DFT results

formula  space group  system  method  result
Fe3Pt  P2/m  -  PBEsol+DMFT  largest lasting moment of a d shell in the paramagnet 2.293 μB; largest instantaneous moment of a d shell 2.629 μB
Cr3GaC2  P63/mmc  -0.5% uniaxial strain along [11-20]  PBEsol+DMFT  largest lasting moment of a d shell in the paramagnet 0.524 μB; largest instantaneous moment of a d shell 1.976 μB; mass enhancement of the quasiparticles 1.463